Computed values

ZrCuPb2 (P4/nmm) / LDA / average DOS within approximately ±0.2 eV of the Fermi level 0.499 states/eV per atom
Rh-Cu-Al compound RhCuAl4 (I422) / PBE / average DOS within approximately ±0.2 eV of the Fermi level 0.402 states/eV per atom
TeMoO6 (P4/mmm), pressurized to 5 GPa / PBE+U (remark: doubtful) / average DOS within approximately ±0.2 eV of the Fermi level 0.042 states/eV per atom
Mn-Fe-Co compound MnFe3Co4 (Cm), biaxially strained by +2.4% in the (001) plane, cell otherwise fixed / PBEsol (remark: doubtful) / average DOS within approximately ±0.2 eV of the Fermi level 0.939 states/eV per atom / E_strain 17.32 meV per atom
GaAuSSe (P-6m2) / PBE+D3(BJ) / average DOS within approximately ±0.2 eV of the Fermi level 0.350 states/eV per atom
CaCu5-type LaNi5 (P6/mmm), +1.6% biaxial strain in the (0001) plane, other dimensions held / WC / average DOS within approximately ±0.2 eV of the Fermi level 1.081 states/eV per atom / spin polarisation near the Fermi level -21.59 % / highest spin moment of any atom 0.299 μB
ordered W0.5Mo0.5N (P-3m1), (10-10) plane strained biaxially by +0.8% / PBE / average DOS within approximately ±0.2 eV of the Fermi level 0.462 states/eV per atom / mean Fermi velocity ⟨vF⟩ 7.114 10⁵ m/s / E_strain 2.938 meV per atom / average in-plane stress (tensile positive) 5.947 GPa
Sr2TiNbO6 (strontium titanium niobium oxide) (P4/mmm), +1.5% shear deformation between [110] and [001] / r²SCAN / average DOS within approximately ±0.2 eV of the Fermi level 0.197 states/eV per atom / E_strain 0.820 meV per atom / shear stress component 1.390 GPa
MoFe2Al (Fm-3m) / AM05 (remark: not the ground state) / average DOS within approximately ±0.2 eV of the Fermi level 0.947 states/eV per atom / mean Fermi velocity ⟨vF⟩ 1.765 10⁵ m/s / spin polarisation near the Fermi level 79.10 % / highest spin moment of any atom 0.443 μB
ordered HgS0.5Te0.5 (R3m) / PBEsol / average DOS within approximately ±0.2 eV of the Fermi level 0.075 states/eV per atom
AgZn (P4/mmm), +3% shear strain between [110] and [001] / PBE / average DOS within approximately ±0.2 eV of the Fermi level 0.253 states/eV per atom / mean Fermi velocity ⟨vF⟩ 14.10 10⁵ m/s / E_strain 2.431 meV per atom / shear stress component 1.567 GPa
ordered Sn1.5Ge0.5C (P3m1) / r²SCAN / average DOS within approximately ±0.2 eV of the Fermi level 0.190 states/eV per atom
VHfTa2Si2 (vanadium hafnium tantalum silicide) (Amm2), pressurized to 6 GPa / PBE / average DOS within approximately ±0.2 eV of the Fermi level 0.717 states/eV per atom
CuPt-ordered Ga2SbAs (R3m) / PBE / average DOS within approximately ±0.2 eV of the Fermi level 0.032 states/eV per atom
Ca-Zr-Pt compound CaZrPt4 (F-43m) / PBEsol / average DOS within approximately ±0.2 eV of the Fermi level 0.553 states/eV per atom
PbH4 (lead hydride) (Cmcm) / PBE / average DOS within approximately ±0.2 eV of the Fermi level 0.186 states/eV per atom